zinc blende CdSe (+0.75% shear strain between [001] and [110]) was studied in Stillinger-Weber (force field), where its energy relative to the unstrained cell equals 0.174 meV/atom and its shear stress equals 0.268 GPa. Within SevenNet-l3i5 (machine-learned potential), Co3NiSi8 [Pmmm] (+3% uniaxial strain along [001]) is found to have an energy relative to the unstrained cell of 4.414 meV/atom and a uniaxial stress, positive in tension of 3.849 GPa.